Calculated properties

Cd3SeS2I4 (space group Pm) was studied in HSE, where its computed band gap Eg equals 2.30 eV.

Within HSEsol, Zn3Na2KSb3 (space group #189) is found to have a net spin moment of 0.00 μ_B/atom.

Within r2SCAN+rVV10, NiS4 (space group P-1) is found to have a ΔEf of -0.10 eV/atom.

Within r²SCAN, ScMn2TlSe4 (space group #164) is found to have a stabilization energy of the most stable spin configuration found, collinear or not, relative to the trial's own configuration of 12.5 meV per magnetic atom, an energy gain of noncollinear order at fixed geometry of 11.1 meV per magnetic atom, an angle between the nearest non-collinear spins of 120 deg, a noncollinear stabilization energy relative to the most stable collinear configuration of 10.4 meV per magnetic atom, a noncoplanar stabilization energy relative to the most stable coplanar or collinear spin configuration of 0.0 meV per magnetic atom and an energy of the FM state above the lowest magnetic order (collinear or noncollinear) of 110 meV per magnetic atom.

Within HSE, LaWN3 (lanthanum tungsten nitride) (space group #33) is found to have a net spin moment of 0.00 μ_B/atom.

Sc2CuKSe4 (space group #63) was studied in r2SCAN+rVV10, where its ρ equals 4.66 g/cm3 and its atomization energy per atom equals 4.62 eV/atom.

CeIr2 (space group Fd-3m) was studied in GGA-PBE, where its net spin moment equals 0.00 μ_B/atom.

Within vdW-DF-cx, AsTe (space group #11) is found to have a net spin moment of 0.00 μ_B/atom.